Simulation summary

Formula; Symmetry; System; Theory; Remark; Result
baddeleyite-type HfO2; -; Sn–Si defect pair (Sn_Hf–Si_Hf), charge 0, C1 symmetry, local vibrational mode: the highest of 3, mainly a stretch of O-Si; r2SCAN; its lab check passed, but had no case like this; "harmonic wavenumber 886 cm-1; harmonic frequency with the defect's ²⁸Si replaced by ³⁰Si 877 cm-1"
short-circuited metal-ferroelectric-metal capacitor of P4mm PbTiO3(001) with SrO-terminated SrRuO3(001) as the metal; -; 17 cation planes thick, ending in TiO2, at -1% biaxial strain, cubic perovskite SrRuO3 strained to fit the film, abrupt single-domain model; r²SCAN+rVV10; "not checked against measurements; sensitive to spin; carriers spilled into the film in r2SCAN+rVV10, so barriers and fields reflect a pinned band edge, not the interface"; out-of-plane electric field E_film (negative if opposed to the polarization P) -5.5 MV/cm
CaF2; Fm-3m; As on F's site; G₀W₀@r²SCAN + r²SCAN relaxation energies; "the host's gap may be too narrow; not converged with the cell's size; not checked against measurements"; "E(2+/1+) - E_VBM 6.55 eV; E(1+/0) - E_VBM 6.93 eV; E(0/1−) - E_VBM 7.46 eV; E(1−/2−) - E_VBM 8.58 eV"
SiH2I* → SiHI* + H* step on ruthenium/silicon-terminated CsCl-type RuSi(110); -; -; optB88-vdW//rev-vdW-DF2; not checked against measurements; ΔrE for separately adsorbed species 0.31 eV
α-cristobalite SiO2 cut along the (101) plane and hydroxylated to 4.9 Q³ Si–OH groups per nm²; -; "etch step (*O)3HfF + HF(g) + H2O(g) → (*O)2HfF2···*OH + H2O(g) (HF adding across the Hf-O back bond, with H2O as the proton's relay; Hf in place of the reacting Si atom), 1.63 nm² cell"; RPBE//r²SCAN+rVV10; "r2SCAN+rVV10 missed its lab check on barriers; a better way to the gas may need less; no saddle was found"; overall reaction barrier, taken as the greatest climb from any state to a later one on the energy profile including desorption 0.50 eV
cyclo[CH2CH2CH2CH2CH2CH2CH2CH]* → cyclo[CH2CH2CH2CH2CH2CH2CHCH]* + H* on Ir(211); -; -; r²SCAN+rVV10//rev-vdW-DF2; the same calculation in rev-vdW-DF2 missed its lab check; barrier height from the adsorbed reactant to the transition state 0.34 eV
non-crystalline HfO2 layer over a non-crystalline SiO2 underlayer; -; "Hf atom (bonded to 5 O at 1.94 to 2.15 Å; 2.2 Å from the defect's centre; 0.8 Å into the amorphous HfO2 from the interface) at an O vacancy (charge +1; spin moment 1 μB; 2.7 Å into the amorphous HfO2 from the interface) in a stack"; PBEsol ΔSCF on HSE06 geometries; "atoms' shifts narrowly missed their lab check; one small model of the interface; includes a wider rearrangement of the stack; includes a move of the unpaired electrons, which photoemission may not show; the frozen core made Hf's shifts 21% too large in test molecules"; final-state relaxation contribution to the Hf 4f BE shift vs. the same atom with no defect -0.46 eV
Mo(HF)(NH)F5/β-Mo2N(001) (mixed Mo/N termination); -; -; rev-vdW-DF2; "a bond is so stretched that an adsorbate may be little more than its pieces; some starts fell apart, so it may be short-lived"; "Bader net charge Q_ads -1.59 e; work function change upon adsorption at one adsorbate per 1.08 nm² 0.97 eV; largest harmonic frequency of the adsorbed species 3515 cm-1"
amorphous 1:3:2 indium-gallium-zinc oxide; -; "O atom (bonded to 1 In, 1 Ga and 1 Zn; 3.89 Å from the defect) at an O vacancy (charge +2; the missing O was bonded to 2 In, 1 Ga and 1 Zn; nearest metals In at 2.1 Å, Ga at 2.2 Å, Zn at 2.5 Å, Zn at 3.6 Å and In at 3.6 Å)"; LAK on r²SCAN geometries; "such values missed their lab check; a learned potential made the glass"; ¹⁷O C_Q 4.72 MHz
helium–cobalt neutral-atom pair in isolation; -; lowest electronic state found, relative to the separate atoms; scalar-relativistic ωB97M-V; not checked against measurements; "interatomic potential at 1.2 Å 3.411 eV; interatomic potential at 1.3 Å 2.306 eV; interatomic potential at 1.4 Å 1.673 eV; interatomic potential at 1.5 Å 1.419 eV; interatomic potential at 1.6 Å 1.141 eV; interatomic potential at 1.8 Å 0.852 eV"
Br* on clean Ge(100) (asymmetric-dimer p(2×2) phase); -; coverage 0.78 per nm²; r²SCAN+rVV10; -; "sum of the net atomic Bader charges over the adsorbate -0.49 e; adsorbate-induced shift of the vacuum level 0.26 eV; absolute Hirshfeld spin moment of the adsorbate 0.00 Bohr magnetons"
bare RuAl(110); -; "surface Ru atom (bonded to H, 6 Al and 4 Ru; level with the adsorbate-free surface's top heavy atom) beside reacted HCl (split into Cl (on Al and Ru) and H (on Ru)), coverage 1.00 per nm²"; PBEsol ΔSCF on r²SCAN+rVV10 geometries; "its lab check passed, but had no case like this; other products may be lower"; Ru 3d5/2 CLS relative to the substrate component -0.07 eV
(110) face of bare molybdenum; -; ordered monolayer of the carboxylic acid C12H24O2 (R-COOH → RCOO* + ½ H2, R = undecyl), 4.09 molecules per nm², 2 per cell; optB88-vdW on rev-vdW-DF2 geometries; "this kind of calculation missed its lab check; such changes were mostly too negative; noisy by about 0.05 eV; a carboxylate has bent over, and binds through its carbon too"; WF shift vs. uncoated substrate -0.69 eV
alpha-Al2O3; R-3c; O-site C (C_O), charge +1, spin 1/2, about C1 symmetry, nucleus: Al with 5 O at 1.87 to 2.02 Å and 1 C at 1.94 Å, 1.94 Å from the atom with the most spin; PBEsol on HSE06 geometries; this charge is never the stable one; "²⁷Al quadrupolar coupling constant -12.2 MHz; Voronoi spin population of the atom 0.001 electrons"
AlCu2Sc; Fm-3m; -; RPBE + Boltzmann transport; the same calculation in r2SCAN missed its lab check; "intrinsic (phonon-limited) resistivity ρ at 295 K 14.9 μΩ-cm; intrinsic (phonon-limited) resistivity ρ at 373 K 19.1 μΩ-cm; intrinsic (phonon-limited) resistivity ρ at 673 K 35.0 μΩ-cm"
zinc-blende GaSb; -; Ga-site Si (Si_Ga), with the pure elements as reservoirs; HSE06; "an unsure finite-size correction; not checked against measurements"; "formation energy for EF in the middle of the band gap 1.19 eV; most stable charge state with the Fermi level at midgap 1 e; defect formation energy of the +1 charge state for EF at the valence band edge 0.75 eV"